Compound & Symmetry & Case & Functional & Result \\
\hline
Ti$_{3}$SnC & Pm$\bar{3}$m & - & LDA & density of states N(E) averaged over approximately E$_{F}$ ± 0.2 eV 1.057 states/eV per atom \\
In5CN4 & I4/m & +1.5% biaxial strain in the (110) plane & r2SCAN & density of states N(E) averaged over approximately E$_{F}$ ± 0.2 eV 0.472 states/eV per atom; energy relative to the unstrained structure 5.169 meV per atom; avg. in-plane stress (+ = tension) 4.333 GPa \\